Computed values

Compound; Space group; System; Method; Remark; Result
SiH2I2* → SiHI2* + H* step on a NiSi(111) slab with Ni/Si termination and 1.9 acac per nm² already adsorbed; -; 1.54 nm² cell, acac: acetylacetonate; RPBE//rev-vdW-DF2; "a lower path may have been missed; the saddle is mainly another motion than the bond's breaking; the reactant is unbound in this method, so this means little"; activation energy from the adsorbed reactant 0.32 eV
the reaction Ti(cyclo[CCHCHCHCH])* → Ti* + cyclo[CCHCHCHCH]* on Al-terminated γ-TiAl(110) precovered with 15.3 Al per nm²; -; 1.37 nm² cell; r2SCAN+rVV10//rev-vdW-DF2; "this method puts whole depositions too far uphill; the surface itself rearranges; the layer rearranges into a higher form than its reference, and a lower one may exist; the energy of spin polarization is rev-vdW-DF2's; the slab's lower magnetic state isn't used"; reaction energy relative to isolated adsorbed species, without coadsorbate interactions 1.96 eV
2H-AlN; -; complex formed by a calcium-for-aluminum substitution and a carbon-for-nitrogen substitution (CaAl–CN), charge +4, C1 symmetry, local vibrational mode: the only one, mainly a stretch of N-C; RPBE at r2SCAN's lattice; -; harmonic wavenumber 2078 1/cm
amorphous In-Zn-O with In:Zn = 1:2; -; "In atom (bonded to 5 O; 2.68 Å from the defect) (the lower in coupling of 2 such) at interstitial H (charge -1; as a hydroxyl; nearest metals Zn at 2.5 Å, Zn at 2.6 Å, Zn at 2.6 Å, In at 2.7 Å and In at 2.7 Å)"; r2SCAN; "such values missed their lab check, which had only other elements; a learned potential made the glass; it may ionize in a larger cell; metals trap two of the electrons, and in HSE06 such forms are almost never as stable as charge +1; includes a lasting rearrangement of the glass"; "¹¹⁵In quadrupolar coupling constant C_Q 246 MHz; asymmetry parameter of the nuclear quadrupole interaction 0.65"
SnF4(001); -; reaction Sn* + THF(g) → Sn(THF)* at a top Sn atom (originally bonded to 6 F), 1.65 nm² cell; RPBE//r2SCAN+rVV10; not checked against measurements; reaction energy ΔE for taking up the ligand -0.77 eV
WOF4 adsorbate on a tetragonal WSi2(112) slab with Si termination and a pre-existing Cl adlayer of 6.4 atoms nm⁻²; -; supercell area of 1.24 nm²; optB88-vdW//rev-vdW-DF2; "the same calculation in rev-vdW-DF2 missed its lab check on clean surfaces; the surface itself rearranges; the layer has a lower arrangement that the search missed; may include a further rebuilding of the surface; it binds differently on the clean surface"; shift in adsorption energy vs. the clean surface (positive if weaker) 0.05 eV
α-cristobalite SiO2(101) surface with 4.9 single silanol groups per nm²; -; "band of the skeletal bend at W bonded to five F and O (mixed with the torsion of OH bonded to Si; one mode per cell) at the reacting site after the step O-SiMe3* + WF6 → O-WF5* + SiMe3F (earlier: SiMe3(NMe2) binds at O-H and loses NMe2 as HNMe2), 1.6 nm² surface cell"; PBEsol; "not checked against measurements; the product may have lower forms; less sure, as it couples to atoms that were held; rough, from few k-points"; IR intensity per cell summed over both in-plane directions 8.7 km/mol
C on Ga's site with added H near the interface of Si3N4 on the polar faces of GaN; -; at a depth of 0.5 Å in GaN, measured from interface 1 between its Ga face (0001) and Si3N4; r2SCAN; "one site in one model; a metastable level in HSE06; includes a wider rearrangement of the stack; the same calculation in HSE06 missed its lab check"; "ε(+2/+1) − E_VBM, GaN 1.71 eV; ε(+1/0) − E_VBM, GaN 1.59 eV"
one Mn adatom at the triangular-microfaceted B step of the Ag(111) surface; -; -; r2SCAN+rVV10; this method missed its lab check on barriers; "hop barrier on the terrace at the top of the step 0.043 eV; energy barrier for hops parallel to the step, at its lower edge 0.234 eV; activation energy for hopping down over the step edge, starting at the upper edge 0.409 eV; Ehrlich–Schwoebel barrier for hopping (step-descent saddle energy minus terrace saddle energy) 0.387 eV; push-out barrier for step descent, from the upper edge 0.084 eV; excess energy of the exchange-descent transition state over the terrace-diffusion transition state 0.062 eV"
hexagonal MoP; P-6m2; iron diffusing by the vacancy mechanism, substitutional on the P site, paired with V_P; r2SCAN; -; "Q_Bader(Fe), lowest-energy state 0.10 e; m_Fe, lowest-energy state 2.83 Bohr magnetons; ΔV_rel (ground state) -3.8 Å^3; minimum Fe-Mo distance in the ground state 2.50 Å; minimum Fe-P distance in the ground state 3.12 Å"
near-interfacial O vacancy in the am-Al2O3/ZnO(11-20) heterostructure; -; 2.1 Å from interface 1 on the amorphous Al2O3 side, site bound to 3 Al, Fermi energy at the ZnO valence band edge, chemical potential from molecular O2; r2SCAN; "one site in one model; not converged with the cell's size; a lower structure may be missing; not checked against measurements"; E^f (q = +2) 0.67 eV
Ni(CO)3 adsorbed on Ni-precovered (15.6 nm⁻²) Si-terminated NiSi2(111); -; supercell area of 1.15 nm²; rev-vdW-DF2; -; "total net Bader charge summed over the adsorbate atoms -0.53 e; change in surface work function after adsorption 0.62 eV; largest harmonic frequency of the adsorbed species 1909 1/cm"